Simulation summary

optB88-vdW//rev-vdW-DF2 gives dissociation of adsorbed CH₃CCH into CH₃CC* and H* on Si-terminated NbSi₂(10-12) (remark: the same calculation in rev-vdW-DF2 missed its lab check) a forward activation barrier from the adsorbed reactant of 1.23 eV and a transition-state energy referenced to the vapour-phase reactant of -1.27 eV.